First-principles data

Task: estimate the r2SCAN result for LaMg2Rh2 (I4/mmm, #139).
Answer: D(EF) 0.42 per eV per atom

Task: estimate the r2SCAN result for Ca4InGe3 (Pmm2).
Answer: heat of formation -0.71 eV per atom

Task: estimate the r2SCAN result for ω-iron (P6/mmm, #191).
Answer: minimum Fe–Fe interatomic distance 2.40 Å

Task: estimate the r2SCAN result for Hf6AgAs2 (P-62m).
Answer: volume-normalized absorption cross section of a small nanosphere in water (400–700 nm) 14 μm²/μm³ and volume-normalized absorption cross section of a small nanosphere in water (700–1350 nm) 4.3 μm²/μm³

Task: estimate the r2SCAN result for La2Pt3AuSi4 (P-4m2).
Answer: computed band-gap energy 0.00 eV

Task: estimate the r2SCAN result for PtCuAg2 (R3m, #160) (remark: metallic, and in good metals electrons carry most of the heat).
Answer: B/G 3.06, speed of sound (longitudinal) 4.09 km s⁻¹, transverse elastic wave velocity vt 1.95 km s⁻¹, Debye-averaged speed of sound 2.19 km s⁻¹, TD 263 K and κ_min 0.72 W/m·K

Q: What does r2SCAN give for V3SiC (Pnma)?
A: The V 3d PDOS per atom integrated over occupied states is 4.0, the DOS-weighted average of E − EF over occupied V 3d states is -2.48 eV, the Si 3p PDOS per atom integrated over occupied states is 3.0, the DOS-weighted average of E − EF over occupied Si 3p states is -3.91 eV, the C 2p PDOS per atom integrated over occupied states is 3.3 and the DOS-weighted average of E − EF over occupied C 2p states is -4.61 eV.

Q: What does r2SCAN give for YSc2Al6 (P6/mmm, #191)?
A: The average atomic basin volume of yttrium from Bader analysis is 16.0 Å3, the average atomic basin volume of scandium from Bader analysis is 12.6 Å3 and the average atomic basin volume of aluminum from Bader analysis is 21.8 Å3.

Task: estimate the r2SCAN result for SrZn2Ga3 (P6/mmm).
Answer: real relative permittivity (n² − k²) at 633 nm -9.3 and Im(ε) at 633 nm 21

Task: estimate the r2SCAN shifted to the HSE06 gap result for lutetium oxyhydroxide (P21/m, #11).
Answer: direct absorption onset at α = 1 μm⁻¹ 6.03 eV, computed absorption threshold measured from the band-gap energy 0.44 eV, direct absorption onset at α = 10 μm⁻¹ 6.69 eV, direct contribution to the absorption coefficient at 589 nm 0.00 per μm and photovoltaic efficiency limit of a 0.5 μm film from direct optical transitions 0.0 %

Task: estimate the r2SCAN result for CaCuAs (P-6m2, #187) (remark: metallic, and in good metals electrons carry most of the heat).
Answer: B/G 1.63, speed of sound (longitudinal) 5.13 km s⁻¹, transverse elastic wave velocity vt 2.98 km s⁻¹, Debye-averaged speed of sound 3.31 km s⁻¹, TD 362 K and κ_min 0.83 W/m·K

Task: estimate the HSE06 result for SrCoCl4 (I41/a, #88).
Answer: computed band-gap energy 4.78 eV